Simulation summary

Formula; System; Method; Remark; Result
thermal ALD of TiSi2 on Si/Ti-terminated C54-TiSi2(131) (axes a < b < c) from Ti(CH3CH(CH3)O)4, then Si3H8; doses: 10 Pa for 2 s then 100 Pa for 10 s, with 5 s purges; a mean-field microkinetic model on r2SCAN+rVV10//rev-vdW-DF2 (worse than guessing on published processes); "this model missed its lab check; growth from the precursor alone may be false; the model has no sink for the precursor's carbon, so any that stays limits growth; saturation is unsure, as dense layers rebuild the surface; no growth of TiSi2, with solid SiC favoured; that may be false, as this functional puts deposition too far uphill; not yet steady"; "net growth per cycle (GPC) of Si at 300 °C 0.00 atoms/nm²; net growth per cycle (GPC) of Ti at 300 °C 0.00 atoms/nm²"
thermal ALD of Ti5Si3 on Si/Ti-terminated Ti5Si3(0001) from TiI4, then SiH4; doses: 10 Pa for 2 s then 100 Pa for 10 s, with 5 s purges; a mean-field microkinetic model on RPBE//rev-vdW-DF2 (worse than guessing on published processes); "this model missed its lab check; etching; that may be false, as this functional puts deposition too far uphill; etching may be this functional's error"; "net growth per cycle (GPC) of Si at 400 °C -2.4 atoms/nm²; net growth per cycle (GPC) of Ti at 400 °C -3.9 atoms/nm²"